Calculated properties

## K3GeO3(NH2) (P-1)
r2SCAN meta-GGA results
rms displacement of O along the a axis at 298 K: 0.126 Å
RMS atomic displacement (O, b axis, 298 K): 0.128 Å
rms vibrational amplitude of oxygen in the c direction at 298 K: 0.133 Å
rms displacement of N along the a axis at 298 K: 0.137 Å
RMS atomic displacement (N, b axis, 298 K): 0.152 Å
rms vibrational amplitude of nitrogen in the c direction at 298 K: 0.106 Å

## Th2PON (P3m1)
r2SCAN meta-GGA results
rms vibrational amplitude of thorium in the c direction at 298 K: 0.059 Å
r.m.s. amplitude of thermal vibration of Th transverse to the c-axis at T = 298 K: 0.059 Å
rms vibrational amplitude of phosphorus in the c direction at 298 K: 0.069 Å
r.m.s. amplitude of thermal vibration of P transverse to the c-axis at T = 298 K: 0.074 Å
rms vibrational amplitude of oxygen in the c direction at 298 K: 0.076 Å
r.m.s. amplitude of thermal vibration of O transverse to the c-axis at T = 298 K: 0.079 Å

## Sc2TeO6 (P321)
r2SCAN meta-GGA results
rms vibrational amplitude of scandium in the c direction at 298 K: 0.067 Å
r.m.s. amplitude of thermal vibration of Sc transverse to the c-axis at T = 298 K: 0.067 Å
rms vibrational amplitude of tellurium in the c direction at 298 K: 0.059 Å
r.m.s. amplitude of thermal vibration of Te transverse to the c-axis at T = 298 K: 0.054 Å
rms vibrational amplitude of oxygen in the c direction at 298 K: 0.079 Å
r.m.s. amplitude of thermal vibration of O transverse to the c-axis at T = 298 K: 0.076 Å

## K2LiAlP2 (Ibam)
r2SCAN meta-GGA results
rms displacement of Al along the a axis at 298 K: 0.093 Å
RMS atomic displacement (Al, b axis, 298 K): 0.102 Å
rms vibrational amplitude of aluminum in the c direction at 298 K: 0.087 Å
rms displacement of P along the a axis at 298 K: 0.096 Å
RMS atomic displacement (P, b axis, 298 K): 0.109 Å
rms vibrational amplitude of phosphorus in the c direction at 298 K: 0.091 Å

## SnF4 (I41/a)
r2SCAN meta-GGA results
rms vibrational amplitude of tin in the c direction at 298 K: 0.071 Å
r.m.s. amplitude of thermal vibration of Sn transverse to the c-axis at T = 298 K: 0.086 Å
rms vibrational amplitude of fluorine in the c direction at 298 K: 0.095 Å
r.m.s. amplitude of thermal vibration of F transverse to the c-axis at T = 298 K: 0.102 Å

## V4SiTe4 (Pbam)
r2SCAN+rVV10 results
rms displacement of Te along the a axis at 298 K: 0.104 Å
RMS atomic displacement (Te, b axis, 298 K): 0.105 Å
rms vibrational amplitude of tellurium in the c direction at 298 K: 0.098 Å

## Na2CdTeS (P3m1)
r2SCAN+rVV10 results
rms vibrational amplitude of sodium in the c direction at 298 K: 0.163 Å
r.m.s. amplitude of thermal vibration of Na transverse to the c-axis at T = 298 K: 0.151 Å
rms vibrational amplitude of cadmium in the c direction at 298 K: 0.133 Å
r.m.s. amplitude of thermal vibration of Cd transverse to the c-axis at T = 298 K: 0.132 Å
rms vibrational amplitude of tellurium in the c direction at 298 K: 0.123 Å
r.m.s. amplitude of thermal vibration of Te transverse to the c-axis at T = 298 K: 0.121 Å

## Zn2SnGeP4 (I-4)
r2SCAN meta-GGA results
rms vibrational amplitude of zinc in the c direction at 298 K: 0.097 Å
r.m.s. amplitude of thermal vibration of Zn transverse to the c-axis at T = 298 K: 0.097 Å
rms vibrational amplitude of tin in the c direction at 298 K: 0.083 Å
r.m.s. amplitude of thermal vibration of Sn transverse to the c-axis at T = 298 K: 0.085 Å
rms vibrational amplitude of germanium in the c direction at 298 K: 0.079 Å
r.m.s. amplitude of thermal vibration of Ge transverse to the c-axis at T = 298 K: 0.082 Å

## PtSe2O5 (C2/c)
r2SCAN+rVV10 results
rms displacement of Pt along the a axis at 298 K: 0.093 Å
RMS atomic displacement (Pt, b axis, 298 K): 0.097 Å
rms vibrational amplitude of platinum in the c direction at 298 K: 0.104 Å
rms displacement of Se along the a axis at 298 K: 0.098 Å
RMS atomic displacement (Se, b axis, 298 K): 0.097 Å
rms vibrational amplitude of selenium in the c direction at 298 K: 0.109 Å

## Na4BiPu3S8 (R-3m)
r2SCAN meta-GGA results
rms vibrational amplitude of sulfur in the c direction at 298 K: 0.102 Å
r.m.s. amplitude of thermal vibration of S transverse to the c-axis at T = 298 K: 0.098 Å

## MgAsS3 (C2/m)
r2SCAN+rVV10 results
rms displacement of Mg along the a axis at 298 K: 0.101 Å
RMS atomic displacement (Mg, b axis, 298 K): 0.103 Å
rms vibrational amplitude of magnesium in the c direction at 298 K: 0.145 Å
rms displacement of As along the a axis at 298 K: 0.083 Å
RMS atomic displacement (As, b axis, 298 K): 0.085 Å
rms vibrational amplitude of arsenic in the c direction at 298 K: 0.113 Å

## BaY2GeN4 (Cmcm)
r2SCAN meta-GGA results
rms displacement of Ba along the a axis at 298 K: 0.073 Å
RMS atomic displacement (Ba, b axis, 298 K): 0.074 Å
rms vibrational amplitude of barium in the c direction at 298 K: 0.099 Å
rms displacement of Y along the a axis at 298 K: 0.059 Å
RMS atomic displacement (Y, b axis, 298 K): 0.062 Å
rms vibrational amplitude of yttrium in the c direction at 298 K: 0.063 Å

## Ca3Al3SbSi2O14 (P321)
r2SCAN meta-GGA results
rms vibrational amplitude of calcium in the c direction at 298 K: 0.085 Å
r.m.s. amplitude of thermal vibration of Ca transverse to the c-axis at T = 298 K: 0.103 Å
rms vibrational amplitude of aluminum in the c direction at 298 K: 0.068 Å
r.m.s. amplitude of thermal vibration of Al transverse to the c-axis at T = 298 K: 0.076 Å
rms vibrational amplitude of antimony in the c direction at 298 K: 0.056 Å
r.m.s. amplitude of thermal vibration of Sb transverse to the c-axis at T = 298 K: 0.067 Å

## ZrGeO4 (I41/amd)
r2SCAN meta-GGA results
rms vibrational amplitude of zirconium in the c direction at 298 K: 0.054 Å
r.m.s. amplitude of thermal vibration of Zr transverse to the c-axis at T = 298 K: 0.056 Å
rms vibrational amplitude of germanium in the c direction at 298 K: 0.047 Å
r.m.s. amplitude of thermal vibration of Ge transverse to the c-axis at T = 298 K: 0.061 Å
rms vibrational amplitude of oxygen in the c direction at 298 K: 0.068 Å
r.m.s. amplitude of thermal vibration of O transverse to the c-axis at T = 298 K: 0.087 Å

## ordered In0.5Ga1.5O3 (Cm)
r2SCAN meta-GGA results
rms displacement of O along the a axis at 298 K: 0.088 Å
RMS atomic displacement (O, b axis, 298 K): 0.078 Å
rms vibrational amplitude of oxygen in the c direction at 298 K: 0.093 Å

## K2CaSi2O5(CO3) (P6322)
r2SCAN meta-GGA results
rms vibrational amplitude of carbon in the c direction at 298 K: 0.101 Å
r.m.s. amplitude of thermal vibration of C transverse to the c-axis at T = 298 K: 0.078 Å
rms vibrational amplitude of oxygen in the c direction at 298 K: 0.131 Å
r.m.s. amplitude of thermal vibration of O transverse to the c-axis at T = 298 K: 0.106 Å